Relaxed structures from a DFT study of an O vacancy near the interface of SiO2 on Si(111)

They can include metastable forms and reference structures, such as a clean host or a free molecule. Learned potentials proposed many of the starting structures, and made any amorphous part.

A periodic cell (H6O84Si182, charge +1, net moment 1 μB), relaxed in r2SCAN:
272
Lattice="11.5491 0 0 0 13.3358 0 -0.2515 0.7446 30.4363" pbc="T T T"
Si 9.54 3.624 0.572
Si 7.633 0.183 0.674
Si 11.438 0.269 0.695
Si 0.026 6.905 0.718
Si 3.754 6.925 0.725
Si 1.85 10.269 0.714
Si 5.596 10.339 0.682
Si 9.577 10.253 0.667
Si 3.779 0.375 0.8
Si 1.942 3.437 0.751
Si 5.67 3.592 0.813
Si 7.605 6.856 0.833
Si 7.579 9.167 1.342
Si 7.644 2.455 1.388
Si 11.448 2.495 1.446
Si 1.848 12.509 1.441
Si 1.891 5.713 1.466
Si 9.604 5.812 1.468
Si 3.75 9.145 1.51
Si 11.487 9.135 1.481
Si 5.68 12.519 1.512
Si 9.555 12.455 1.499
Si 5.657 5.809 1.574
Si 3.818 2.495 1.751
Si 7.622 9.155 3.747
Si 7.653 2.465 3.779
Si 11.476 2.484 3.819
Si 1.879 5.768 3.833
Si 9.591 5.802 3.825
Si 11.485 9.136 3.833
Si 1.855 12.49 3.813
Si 9.563 12.468 3.846
Si 5.692 5.814 3.904
Si 3.781 9.144 3.856
Si 5.704 12.493 3.862
Si 3.801 2.482 4.04
Si 9.56 1.361 4.61
Si 7.65 4.691 4.587
Si 11.494 4.691 4.633
Si 1.857 8.006 4.603
Si 9.541 8.038 4.586
Si 5.719 8.05 4.622
Si 3.772 11.375 4.625
Si 7.631 11.356 4.607
Si 11.492 11.361 4.616
Si 1.833 1.357 4.654
Si 5.753 1.362 4.672
Si 3.784 4.715 4.718
Si 7.659 4.699 6.949
Si 1.85 1.353 7.01
Si 5.746 1.357 7.014
Si 9.569 1.361 6.97
Si -0.048 4.696 6.982
Si 3.797 4.708 7.045
Si 1.872 8.016 6.961
Si 5.73 8.044 6.979
Si 9.562 8.034 6.96
Si -0.053 11.362 6.971
Si 3.791 11.371 6.983
Si 7.65 11.357 6.97
Si 9.571 3.586 7.743
Si 1.866 10.238 7.743
Si 7.66 0.239 7.778
Si 11.475 0.238 7.783
Si 3.796 0.256 7.777
Si 1.863 3.583 7.78
Si 5.745 3.591 7.757
Si -0.058 6.922 7.754
Si 3.801 6.935 7.775
Si 7.644 6.918 7.761
Si 5.721 10.262 7.761
Si 9.574 10.251 7.762
Si 3.805 0.256 10.141
Si 1.876 3.587 10.125
Si 5.76 3.589 10.102
Si 9.583 3.588 10.091
Si -0.036 6.921 10.118
Si 3.812 6.923 10.125
Si 7.653 6.921 10.13
Si 1.878 10.237 10.097
Si 5.735 10.26 10.116
Si 9.591 10.26 10.129
Si -0.067 13.571 10.14
Si 7.66 13.576 10.132
Si -0.06 2.471 10.882
Si 3.826 2.507 10.874
Si 7.677 2.473 10.894
Si 1.89 5.807 10.912
Si 5.725 5.796 10.912
Si 9.585 5.807 10.884
Si -0.041 9.134 10.919
Si 3.808 9.143 10.887
Si 7.664 9.155 10.899
Si 1.87 12.451 10.88
Si 5.732 12.47 10.92
Si 9.557 12.47 10.96
Si -0.047 2.47 13.223
Si 3.849 2.53 13.216
Si 9.61 5.801 13.239
Si 3.807 9.15 13.235
Si 1.87 12.437 13.225
Si 7.7 2.456 13.251
Si 1.911 5.806 13.274
Si 5.721 5.779 13.279
Si -0.006 9.145 13.291
Si 7.682 9.17 13.262
Si 5.736 12.464 13.279
Si 9.539 12.477 13.331
Si 1.924 1.361 13.838
Si 5.752 8.028 13.94
Si 5.745 1.379 13.978
Si -0.019 4.684 14.02
Si 7.682 4.693 14.001
Si 9.591 8.021 14.02
Si 3.8 11.353 14.042
Si 9.61 1.375 14.12
Si 1.924 8.017 14.079
Si -0.08 11.371 14.066
Si 3.8 4.709 14.178
Si 7.622 11.35 14.179
Si 1.975 1.335 16.119
Si 5.753 1.381 16.301
Si 5.755 8.043 16.291
Si 7.707 4.628 16.38
Si 0.012 4.691 16.362
Si 1.986 8.023 16.445
Si 9.705 8.035 16.412
Si 3.774 11.338 16.394
Si -0.119 11.364 16.423
Si 9.645 1.387 16.511
Si 3.798 4.704 16.618
Si 7.577 11.328 16.598
Si 7.721 6.906 16.714
Si 3.844 13.584 17.04
Si 1.84 3.436 17.145
Si 1.805 10.265 17.128
Si 0.117 13.617 17.065
Si 5.767 3.564 17.189
Si 0.064 6.888 17.182
Si 7.636 13.638 17.157
Si 9.668 3.649 17.267
Si 3.951 6.982 17.341
Si 5.595 10.159 17.305
Si 9.531 10.208 17.302
H 3.816 13.655 18.52
O 0.594 13.778 18.64
O 1.535 3.005 18.719
O 7.413 0.527 18.773
O 5.94 3.529 18.82
O 1.639 10.319 18.754
O 9.751 3.866 18.907
O 4.303 7.333 18.937
O 5.252 9.811 18.9
O 9.534 9.938 18.936
Si 1.206 1.645 19.543
Si 0.127 6.808 19.531
Si 4.569 8.667 19.867
O 7.749 5.14 19.998
H 1.149 5.827 19.959
O 10.193 6.274 20.026
Si 9.36 4.872 20.135
O 0.547 8.289 20.095
O 7.948 11.669 20.078
Si 8.022 13.279 20.139
Si 6.448 4.142 20.23
Si 1.606 9.53 20.16
O 2.544 1.125 20.276
O 9.552 13.748 20.29
Si 8.896 10.388 20.361
O 3.128 9.081 20.467
O 0.091 1.934 20.666
O 5.142 4.902 20.872
O 7.991 9.244 21.043
O 5.544 8.455 21.151
O 1.145 10.605 21.263
Si 10.637 0.886 21.386
O 10.07 10.748 21.386
O 7.207 13.85 21.375
O 4.768 1.472 21.539
O 9.691 4.183 21.55
Si 3.168 1.532 21.703
O -0.108 12.913 21.882
Si -0.103 11.3 22.007
O 2.699 3.033 22.106
Si 6.731 9.118 22.059
Si 6.025 0.898 22.368
Si 5.075 5.342 22.439
O 9.97 1.758 22.581
O 1.391 7.066 22.603
O 6.566 5.933 22.672
O 6.313 10.556 22.668
Si 10.289 3.345 22.801
O 3.887 6.393 22.786
O 0.317 3.532 22.95
O 2.641 13.85 22.853
H 0.661 7.545 23.002
O 5.55 12.951 23.19
O 6.586 1.987 23.405
Si 1.841 3.459 23.426
O 4.973 4.062 23.42
O 7.149 8.278 23.387
O -0.029 10.871 23.547
Si 2.48 6.415 23.618
Si 6.013 11.582 23.88
O 2.21 4.887 24.016
Si 7.014 6.78 23.97
O 9.682 3.89 24.181
Si 5.974 3.161 24.309
Si 2.191 0.777 24.398
O 2.155 2.383 24.597
O 8.413 6.22 24.584
O 0.684 13.61 24.636
O 4.775 11.133 24.806
O 7.22 3.961 24.918
O 7.297 11.818 24.852
H 9.796 13.108 24.868
O 5.791 6.578 25.032
O 2.378 7.181 25.046
Si 0.689 10.621 24.964
O 2.262 10.951 24.95
Si 8.642 4.684 25.102
O 0.577 9.052 25.283
O 3.236 13.338 25.362
O 5.097 2.612 25.542
Si 3.501 11.75 25.589
Si 11.05 13.084 25.617
O -0.043 11.574 26.043
Si 1.452 7.973 26.108
Si 7.497 12.035 26.451
O 9.119 4.657 26.644
Si 5.707 6.26 26.625
O 7.45 13.604 26.84
O 10.906 0.664 26.928
O 8.9 11.358 26.905
Si 5.092 3.21 27.047
O 5.73 4.699 27.027
O 0.315 7.16 26.95
O 7.03 7 27.144
O 4.35 6.843 27.241
O 2.44 8.63 27.212
O 3.727 11.515 27.179
O 6.328 11.298 27.252
O 3.607 3.289 27.635
O 8.512 2.412 27.834
O 10.956 3.161 27.847
O 10.594 9.399 27.768
O 1.55 1.72 27.925
Si 9.441 3.716 27.922
Si 7.321 1.364 28.024
Si -0.051 1.646 28.049
O 5.943 2.195 27.962
Si 3.748 8.113 28.016
O 4.862 9.274 28.019
Si 4.98 10.882 27.996
O 9.449 7.07 28.102
Si 10.882 7.816 28.067
Si 9.271 10.297 28.07
O 8.031 9.253 28.201
Si 7.945 7.64 28.275
Si 2.656 2.587 28.719
O 9.226 4.454 29.351
O 11.065 1.048 29.488
O 0.005 7.651 29.521
O 3.389 7.684 29.52
O 9.441 11.101 29.458
O 5.047 11.39 29.52
O 7.407 14.003 29.477
O 3.491 1.533 29.633
O 1.944 3.763 29.599
O 7.247 7.247 29.663
H 1.616 10.976 29.658
H 5.249 4.367 29.77

A periodic cell (H6O84Si182, charge +1, net moment 1 μB), relaxed in HSE06:
272
Lattice="11.5491 0 0 0 13.3358 0 -0.2515 0.7446 30.4363" pbc="T T T"
Si 9.542 3.617 0.585
Si 7.631 0.193 0.696
Si 11.445 0.27 0.713
Si 0.02 6.91 0.739
Si 3.758 6.923 0.737
Si 1.846 10.276 0.738
Si 5.595 10.341 0.693
Si 9.573 10.256 0.688
Si 3.779 0.383 0.827
Si 1.943 3.445 0.777
Si 5.674 3.595 0.847
Si 7.602 6.862 0.855
Si 7.647 2.459 1.417
Si 7.576 9.172 1.365
Si 11.451 2.496 1.464
Si 1.889 5.72 1.479
Si 9.601 5.81 1.479
Si 3.748 9.146 1.517
Si 11.485 9.14 1.501
Si 1.851 12.513 1.467
Si 5.68 12.521 1.525
Si 9.555 12.461 1.509
Si 5.658 5.813 1.596
Si 3.818 2.501 1.776
Si 7.654 2.469 3.8
Si 11.474 2.487 3.834
Si 1.877 5.774 3.844
Si 9.588 5.804 3.834
Si 11.482 9.142 3.848
Si 7.619 9.159 3.763
Si 1.855 12.495 3.832
Si 5.69 5.82 3.922
Si 3.781 9.147 3.863
Si 5.703 12.495 3.872
Si 9.562 12.474 3.856
Si 3.799 2.487 4.062
Si 9.56 1.364 4.624
Si 7.649 4.697 4.6
Si 11.493 4.696 4.641
Si 1.856 8.012 4.61
Si 9.539 8.04 4.594
Si 5.716 8.056 4.635
Si 3.773 11.378 4.632
Si 7.63 11.361 4.615
Si 11.489 11.367 4.625
Si 1.831 1.361 4.668
Si 5.752 1.364 4.682
Si 3.781 4.722 4.73
Si 1.846 1.359 7.019
Si 5.744 1.36 7.02
Si 9.567 1.366 6.98
Si -0.051 4.702 6.988
Si 7.655 4.705 6.956
Si 1.868 8.023 6.964
Si 5.725 8.05 6.988
Si 9.558 8.038 6.964
Si -0.057 11.368 6.976
Si 3.79 11.375 6.986
Si 7.647 11.36 6.974
Si 3.793 4.714 7.053
Si 9.568 3.592 7.747
Si 1.863 10.246 7.739
Si 7.657 0.239 7.777
Si 11.472 0.242 7.788
Si 3.793 0.26 7.777
Si 1.86 3.589 7.784
Si 5.741 3.595 7.758
Si -0.061 6.928 7.753
Si 3.796 6.941 7.779
Si 7.641 6.923 7.764
Si 5.718 10.267 7.768
Si 9.572 10.255 7.764
Si 3.8 0.26 10.138
Si 1.871 3.593 10.126
Si 5.756 3.595 10.098
Si 9.576 3.598 10.092
Si -0.043 6.929 10.112
Si 3.804 6.93 10.124
Si 7.648 6.928 10.127
Si 1.872 10.244 10.085
Si 5.731 10.263 10.119
Si 9.588 10.261 10.127
Si -0.073 13.577 10.141
Si 7.655 13.577 10.125
Si -0.067 2.479 10.876
Si 3.823 2.511 10.865
Si 7.672 2.469 10.88
Si 1.88 5.815 10.905
Si 5.719 5.803 10.903
Si 9.581 5.818 10.883
Si -0.039 9.143 10.914
Si 3.796 9.152 10.878
Si 7.661 9.158 10.898
Si 1.865 12.454 10.873
Si 5.726 12.476 10.915
Si 9.553 12.471 10.952
Si -0.055 2.48 13.214
Si 3.843 2.534 13.205
Si 7.694 2.466 13.228
Si 9.601 5.824 13.232
Si 3.804 9.149 13.219
Si 1.863 12.44 13.216
Si 1.892 5.815 13.265
Si 5.719 5.794 13.261
Si -0.017 9.146 13.278
Si 7.681 9.164 13.254
Si 5.727 12.471 13.273
Si 9.534 12.479 13.319
Si 1.916 1.367 13.816
Si 5.741 8.039 13.937
Si 5.743 1.389 13.97
Si -0.038 4.693 14.015
Si 7.678 4.694 13.967
Si 9.596 8.039 14.04
Si 3.793 11.352 14.025
Si 9.601 1.379 14.094
Si 3.79 4.722 14.135
Si 1.918 8.026 14.067
Si -0.085 11.371 14.052
Si 7.613 11.348 14.151
Si 1.965 1.343 16.096
Si 5.749 1.371 16.302
Si 7.701 4.695 16.308
Si 5.772 8.03 16.259
Si -0.017 4.698 16.363
Si 1.964 8.019 16.437
Si 9.632 8.02 16.402
Si 3.763 11.335 16.374
Si -0.135 11.365 16.409
Si 9.637 1.392 16.48
Si 3.772 4.721 16.566
Si 7.56 11.318 16.56
Si 7.668 6.915 17.007
Si 0.112 13.622 17.04
Si 3.826 13.582 17.017
Si 1.824 3.442 17.12
Si 5.771 3.6 17.053
Si 1.793 10.264 17.107
Si 7.645 13.62 17.125
Si 9.609 3.656 17.221
Si 0.019 6.909 17.16
Si 3.96 7.002 17.299
Si 5.58 10.137 17.265
Si 9.512 10.201 17.276
H 3.794 13.65 18.496
O 0.597 0.457 18.616
O 7.451 0.498 18.748
O 1.548 3.01 18.705
O 1.646 10.303 18.738
O 5.93 3.716 18.759
O 9.626 3.872 18.881
O 4.365 7.286 18.92
O 5.26 9.795 18.873
O 9.491 10.008 18.922
Si 1.221 1.646 19.517
Si 0.144 6.796 19.495
Si 4.597 8.648 19.831
Si 6.292 4.671 19.929
H 1.171 5.816 19.915
O 10.229 6.228 20.051
O 0.57 8.264 20.083
Si 1.627 9.505 20.132
Si 8.036 13.308 20.139
Si 9.408 4.841 20.15
O 7.758 5.148 20.182
O 7.938 11.703 20.198
O 2.559 1.137 20.261
O 9.57 13.754 20.292
O 3.148 9.038 20.424
Si 8.897 10.411 20.368
O 0.118 1.92 20.66
O 5.112 4.952 20.921
O 8.001 9.251 21.038
O 5.57 8.428 21.125
O 7.218 0.666 21.315
O 1.177 10.566 21.253
Si 10.675 0.859 21.373
O 10.101 10.714 21.375
O 9.689 4.111 21.543
O 4.766 1.492 21.55
Si 3.164 1.533 21.695
O -0.077 12.878 21.846
Si 6.747 9.098 22.047
Si -0.072 11.266 21.986
O 2.698 3.033 22.107
Si 6.034 0.904 22.349
Si 5.072 5.369 22.532
O 10.026 1.715 22.592
O 1.378 7.031 22.627
O 6.57 5.924 22.69
O 6.302 10.501 22.7
Si 10.305 3.304 22.808
O 3.885 6.405 22.85
O 2.641 13.851 22.843
O 0.32 3.555 22.947
H 0.666 7.552 23
O 5.614 12.911 23.108
O 6.564 1.971 23.425
Si 1.839 3.452 23.425
O 4.984 4.042 23.418
O 7.199 8.248 23.361
O 0.004 10.852 23.529
Si 2.455 6.405 23.657
Si 6.025 11.567 23.875
O 2.226 4.868 24.028
Si 7.056 6.774 23.982
O 9.673 3.846 24.174
Si 5.975 3.146 24.335
Si 2.182 0.767 24.386
O 2.136 2.369 24.588
O 8.444 6.188 24.58
O 0.682 13.592 24.624
O 4.77 11.166 24.792
O 7.223 3.952 24.917
O 7.293 11.82 24.86
H 9.792 13.137 24.898
O 5.829 6.582 25.035
Si 0.695 10.615 24.959
O 2.266 10.949 24.97
Si 8.656 4.653 25.109
O 2.344 7.158 25.08
O 0.581 9.05 25.289
O 3.232 13.342 25.349
O 5.085 2.631 25.565
Si 3.501 11.76 25.593
Si 11.058 13.081 25.625
O -0.056 11.563 26.024
Si 1.427 7.969 26.136
Si 7.485 12.028 26.463
O 9.134 4.628 26.644
Si 5.715 6.277 26.633
O 8.887 11.36 26.924
O 7.421 13.591 26.864
O 10.96 13.984 26.944
O 5.732 4.717 27.026
O 0.284 7.166 26.967
Si 5.096 3.23 27.071
O 4.352 6.862 27.221
O 7.03 7.014 27.16
O 2.418 8.609 27.239
O 6.316 11.275 27.242
O 3.732 11.536 27.18
O 3.621 3.312 27.673
O 8.528 2.386 27.817
O 10.577 9.402 27.783
O 1.574 1.74 27.944
O 10.965 3.144 27.851
Si 9.451 3.691 27.932
Si 7.323 1.364 28.039
O 5.961 2.219 27.967
Si 3.739 8.108 28.027
O 4.83 9.284 28.02
Si 4.973 10.885 28.005
Si -0.023 1.64 28.068
O 9.434 7.075 28.128
Si 10.863 7.823 28.093
Si 9.259 10.301 28.09
O 8.022 9.259 28.213
Si 7.936 7.651 28.3
Si 2.668 2.606 28.753
O 9.226 4.418 29.36
O 11.097 1.047 29.505
O -0.012 7.662 29.541
O 3.413 7.662 29.529
O 9.43 11.096 29.478
O 5.06 11.385 29.526
O 7.403 14.03 29.497
O 1.95 3.777 29.624
O 3.495 1.549 29.662
O 7.237 7.264 29.683
H 1.607 10.993 29.683
H 5.261 4.367 29.804

A periodic cell (H6O84Si182), relaxed in HSE06:
272
Lattice="11.5491 0 0 0 13.3358 0 -0.2515 0.7446 30.4363" pbc="T T T"
Si 7.58 0.212 0.643
Si 9.544 3.619 0.57
Si 11.435 0.284 0.7
Si 1.96 3.454 0.745
Si 0.028 6.896 0.724
Si 3.756 6.934 0.728
Si 1.849 10.277 0.735
Si 5.6 10.333 0.7
Si 9.586 10.257 0.673
Si 3.772 0.394 0.783
Si 5.675 3.597 0.834
Si 7.621 6.849 0.848
Si 7.646 2.463 1.409
Si 11.462 2.507 1.449
Si 7.587 9.165 1.353
Si 1.843 12.522 1.446
Si 1.897 5.721 1.482
Si 9.612 5.802 1.492
Si 3.747 9.15 1.528
Si 11.489 9.132 1.491
Si 5.659 12.522 1.519
Si 9.524 12.476 1.458
Si 5.659 5.818 1.579
Si 3.819 2.499 1.761
Si 7.643 2.467 3.797
Si 11.47 2.49 3.826
Si 1.871 5.772 3.848
Si 9.585 5.798 3.847
Si 11.473 9.134 3.843
Si 7.614 9.154 3.756
Si 1.843 12.494 3.82
Si 9.538 12.477 3.821
Si 5.682 5.818 3.912
Si 3.77 9.146 3.873
Si 5.682 12.493 3.871
Si 3.788 2.482 4.051
Si 9.552 1.362 4.616
Si 7.637 4.693 4.605
Si 1.845 8.01 4.619
Si 9.53 8.036 4.6
Si 5.709 8.054 4.638
Si 3.753 11.375 4.646
Si 7.615 11.358 4.608
Si 11.467 11.368 4.609
Si 1.821 1.358 4.669
Si 5.739 1.361 4.684
Si 3.775 4.716 4.729
Si 11.489 4.691 4.654
Si 1.83 1.351 7.025
Si 5.725 1.354 7.027
Si 9.551 1.36 6.979
Si 7.637 4.699 6.966
Si 11.484 4.695 7.004
Si 1.85 8.018 6.974
Si 5.71 8.046 6.994
Si 9.541 8.032 6.973
Si 3.764 11.366 7.008
Si 7.627 11.354 6.974
Si 11.468 11.361 6.972
Si 3.778 4.706 7.056
Si 7.64 0.232 7.782
Si 11.452 0.235 7.794
Si 3.775 0.254 7.797
Si 1.847 3.58 7.798
Si 5.722 3.587 7.774
Si 9.549 3.585 7.762
Si 3.78 6.935 7.785
Si 7.622 6.918 7.779
Si 11.472 6.924 7.767
Si 1.831 10.237 7.768
Si 9.548 10.25 7.777
Si 5.7 10.262 7.786
Si 1.851 3.581 10.144
Si 5.73 3.585 10.119
Si 9.55 3.589 10.113
Si -0.064 6.923 10.128
Si 3.782 6.92 10.131
Si 7.623 6.92 10.146
Si 1.827 10.223 10.128
Si 9.552 10.25 10.146
Si 5.705 10.256 10.146
Si 7.633 13.568 10.134
Si 3.776 0.251 10.163
Si 11.45 13.566 10.152
Si -0.09 2.468 10.893
Si 3.799 2.5 10.903
Si 7.644 2.456 10.903
Si 1.861 5.805 10.921
Si 5.691 5.795 10.924
Si 9.561 5.816 10.897
Si 3.77 9.139 10.902
Si 7.631 9.145 10.939
Si 1.835 12.443 10.894
Si 5.708 12.473 10.945
Si 11.451 9.123 10.972
Si 9.526 12.462 10.972
Si -0.082 2.468 13.234
Si 9.579 5.819 13.245
Si 3.773 9.128 13.246
Si 1.828 12.422 13.238
Si 3.815 2.525 13.251
Si 7.658 2.454 13.253
Si 1.875 5.802 13.281
Si 5.688 5.779 13.284
Si 7.639 9.142 13.306
Si 5.708 12.474 13.31
Si 9.503 12.469 13.344
Si 11.433 9.106 13.357
Si 1.883 1.35 13.85
Si 5.714 1.389 14.043
Si -0.058 4.686 14.026
Si 7.664 4.689 13.957
Si 5.705 8.014 13.999
Si 3.77 11.34 14.026
Si 9.569 1.372 14.116
Si 1.863 8.02 14.065
Si 11.426 11.351 14.082
Si 3.764 4.714 14.192
Si 9.492 7.979 14.192
Si 7.59 11.337 14.196
Si 1.923 1.318 16.132
Si 7.674 4.672 16.272
Si 5.701 7.983 16.327
Si 5.708 1.392 16.389
Si -0.025 4.693 16.37
Si 1.851 8.029 16.417
Si 3.744 11.318 16.366
Si 11.359 11.338 16.439
Si 9.596 1.4 16.502
Si 3.76 4.724 16.636
Si 9.409 7.88 16.61
Si 7.547 11.316 16.613
Si 3.792 13.554 17.038
Si 1.809 3.431 17.148
Si 1.766 10.271 17.099
Si 0.05 13.607 17.067
Si 5.792 3.632 17.152
Si 9.603 3.672 17.236
Si -0.06 6.902 17.183
Si 7.611 13.629 17.18
Si 3.823 7.05 17.325
Si 5.564 10.13 17.275
Si 9.472 10.128 17.329
Si 7.368 6.711 17.385
H 3.733 13.581 18.517
O 0.51 0.46 18.648
O 1.526 2.985 18.728
O 6.159 3.943 18.748
O 1.694 10.332 18.732
O 7.458 0.526 18.804
O 9.746 3.906 18.875
O 4.153 7.47 18.919
O 5.274 9.864 18.897
O 9.542 9.957 18.977
Si 6.604 5.363 19.439
Si 1.183 1.629 19.545
Si 0.315 6.808 19.489
H 1.451 5.902 19.773
Si 4.564 8.751 19.866
O 10.495 6.182 20.141
O 0.677 8.291 20.086
O 7.993 11.691 20.125
Si 9.557 4.858 20.181
O 7.999 5.266 20.24
Si 1.658 9.584 20.153
Si 8.039 13.298 20.183
O 2.518 1.068 20.259
Si 8.916 10.398 20.398
O 9.54 13.819 20.402
O 3.183 9.232 20.543
O 5.41 5.564 20.554
O 0.126 1.929 20.723
O 5.568 8.505 21.135
O 8.008 9.261 21.088
O 1.139 10.653 21.231
O 10.078 10.736 21.441
O 7.187 13.825 21.409
Si 10.666 0.907 21.465
O 4.746 1.367 21.53
O 9.869 4.088 21.547
Si 3.152 1.449 21.686
O -0.113 12.909 21.931
Si -0.092 11.301 22.026
O 2.71 2.95 22.102
Si 6.729 9.173 22.074
Si 5.262 5.584 22.172
Si 6.011 0.884 22.393
O 1.458 6.845 22.536
O 6.7 6.13 22.647
O 6.294 10.627 22.63
O 10.105 1.772 22.72
O 4.001 6.476 22.709
O 2.629 13.781 22.85
Si 10.406 3.368 22.874
O 5.186 4.14 22.904
H 0.646 7.19 22.909
O 0.414 3.628 23.095
O 5.579 12.986 23.304
O 6.559 2.018 23.381
Si 1.956 3.434 23.455
O 7.124 8.421 23.473
Si 2.613 6.36 23.564
O 0.025 10.853 23.557
Si 6.033 11.578 23.904
O 2.511 4.82 24.007
Si 7.055 6.897 24.007
Si 5.969 3.337 24.067
O 9.721 3.989 24.184
Si 2.219 0.729 24.397
O 2.21 2.328 24.606
O 8.446 6.323 24.634
O 0.719 13.575 24.673
O 7.213 4.082 24.751
O 4.807 11.096 24.826
O 7.33 11.75 24.869
H 9.829 13.079 24.911
O 5.821 6.617 25.04
O 2.392 7.146 24.978
Si 0.724 10.589 24.974
O 2.297 10.913 24.982
Si 8.637 4.755 25.071
O 4.944 2.991 25.271
O 0.603 9.021 25.279
O 3.274 13.302 25.358
Si 3.535 11.719 25.602
Si 11.089 13.048 25.648
Si 1.486 7.927 26.068
O -0.007 11.536 26.059
Si 7.545 11.972 26.461
O 9.041 4.636 26.631
Si 5.743 6.279 26.627
Si 5.064 3.282 26.86
O 0.357 7.128 26.94
O 8.94 11.28 26.903
O 7.553 13.534 26.852
O 5.796 4.719 27.023
O 10.964 13.961 26.961
O 7.045 7.035 27.162
O 2.473 8.582 27.172
O 3.765 11.509 27.192
O 4.378 6.82 27.26
O 6.366 11.271 27.28
O 5.905 2.112 27.572
O 3.633 3.321 27.582
O 10.912 3.148 27.794
O 10.641 9.364 27.791
Si 7.273 1.357 27.939
O 1.562 1.793 27.926
O 8.461 2.415 27.86
Si 9.402 3.707 27.908
Si -0.034 1.666 28.046
Si 3.764 8.095 28.013
O 4.872 9.258 28.011
Si 5.009 10.861 28.008
O 9.482 7.043 28.069
Si 10.921 7.777 28.06
Si 9.322 10.26 28.093
Si 7.989 7.618 28.295
O 8.084 9.227 28.262
Si 2.694 2.644 28.696
O 9.231 4.436 29.348
O 7.208 0.771 29.442
O 11.097 1.093 29.495
O 0.009 7.6 29.527
O 3.393 7.697 29.522
O 9.484 11.09 29.465
O 5.066 11.354 29.534
O 3.512 1.584 29.621
O 2 3.822 29.588
O 7.31 7.208 29.684
H 1.614 10.982 29.68
H 5.268 4.348 29.789
